CoPtCu5 [Cm, #8], (010)-oriented surface, 5.2 Å slab; r²SCAN+rVV10; work function 4.62 eV
MnP-type PtSi, substitutional As impurity at the Si site, site fraction 1/16; PBE (remark: doubtful: it includes the strain energy of another functional's geometry); substitution energy 1.21 eV
AlN [F-43m, #216], substitutional Cd impurity at the Al site, site fraction 1/27; LAK; net spin moment of the cell 1 μB; largest spin moment on one atom 0.135 μB
ordered Hf0.5Zr0.5Se2 [R-3m, #166], (11-20)-oriented surface, 4.9 Å slab; r2SCAN; mean distance to the nearest neighbour 2.617 Å; distance between the film's outermost nuclei 2.955 Å; shortest distance between two atoms 2.610 Å
GeSiO4 [I41md]; PBE (remark: doubtful: it includes the strain energy of another functional's geometry); formation energy -1.94 eV per atom
TaSTe [I-4m2, #119], (001)-oriented surface, 5.2 Å slab; PET-OMAD-S (machine-learned potential) (remark: doubtful); surface energy 0.50 J/m²
Co2CuAl [C2/c, #15], (001)-oriented surface, 8.3 Å slab; optB86b-vdW; magnetic moment 0.56 μB per atom
R8 Ge [R-3, #148], (11-20)-oriented surface, 7.5 Å slab, dangling bonds saturated with H; PET-OMAD-S (machine-learned potential); surface energy relative to the bulk and H2 molecules 0.437 J/m²